At the r2SCAN+rVV10 level, HfCl4 adsorbed on a full inhibitor layer of butylphosphonic acid (bound by BuPO3H2 + OH* → PC4H10O3* + H2O; 3.4 per nm²) on non-crystalline SiO2 with 4.1 surface OH groups per square nanometer (1.45 nm² surface unit cell) (remark: not checked against measurements; includes a rearrangement of the surface; one patch of a glass that a learned potential made; the slab has a lower form) shows an energy of molecular adsorption, with negative values meaning bound of -2.01 eV.
At the RPBE//rev-vdW-DF2 level, the dissociation of adsorbed H2 into 2 H adatoms on Mo(321) with SiCl preadsorbed at 5.4 nm⁻² (1.11 nm² surface supercell) (remark: the layer is metastable) shows a TS energy vs. gas-phase reactant of 0.07 eV and a change in apparent activation energy relative to the clean surface, both measured from the gas phase of 0.32 eV.
According to r2SCAN-D4//ωB97X-D3(BJ), the gas-phase dissociation CuH(vtms) → CuH + SiMe3(vinyl) (vtms: vinyltrimethylsilane) (remark: not checked against measurements) has a dissociation energy at 0 K of 1.54 eV.
According to PBEsol (partly with r2SCAN force constants) + T-matrix and Boltzmann transport, the point defect H_i in wurtzite beryllium oxide (space group P63mc) (q = +1, defect density 1×10²⁰ cm⁻³, without phonon-carrier scattering, orientational average) (remark: the same calculation in r2SCAN missed its lab check on dopants that give free carriers; the defect's scattering is probably a little low; rough, as an atom is too loosely held to be harmonic) has a phonon thermal conductivity at 300 K with mean free paths limited to 20 nm by boundary scattering of 44.7 W/mK, a phonon thermal conductivity at 300 K with mean free paths limited to 100 nm by boundary scattering of 96.7 W/mK and a phonon thermal conductivity at 300 K with mean free paths limited to 1000 nm by boundary scattering of 145 W/mK.
At the RPBE level, tungsten disilicide (space group I4/mmm) (C11b lattice, tensile axis [001], 4 GPa isotropic pressure maintained, all other σ_ij relaxed, σ and ε taken from the pressurized state) (remark: not checked against measurements; in r2SCAN an instability sets in before the peak) shows an ideal tensile strength σ_ideal at the first Cauchy stress maximum of 37.3 GPa and an engineering strain at the peak of the tensile stress–strain curve of 17.5 %.
At the ωB97M(2)//PBE0-D3(BJ) level, the gas-phase reaction Ta(NMe2)5 + H2O → Ta(NMe2)4(OH) + HNMe2 (remark: not checked against measurements) shows an enthalpy of reaction at 298 K of -44.0 kJ mol⁻¹.
At the HISS level, the point defect Pd_Zn in zinc oxide (M_tot = 2 μ_B at q = 0, M_tot = 1 μ_B at q = -1) (remark: such values missed their lab check) shows a vertical photoionisation energy for electron release from charge state -1 of 1.70 eV and a vertical emission energy for radiative hole capture at charge state -1 of 1.76 eV.
According to HSE06 on r2SCAN geometries, an interstitial Li atom in hydrogenated amorphous carbon (a-C:H) containing 36 at.% H (q = 0, average of the lowest-energy sites of the cells) (remark: not checked against measurements; the glass is a bond-switching model; charge or spin leaves the guest in some cells) has an E_sol vs. isolated Li atom of -1.46 eV.